| compound | space group | functional | formation energy [eV/atom] |
|---|---|---|---|
| KV3F10 | P6_3mc | PBE+U | -3.05 |